Calculations on Ge dopant at the fcc-Cu Σ17[001](410) STGB (Cu substitutional site, 2.2 Å off the boundary plane, 1 solute/0.79 nm²) with DFT (r2SCAN) (remark: this method missed its lab check) yield a segregation energy ΔE_seg from a bulk Cu substitutional site (negative if bound) of -0.16 eV.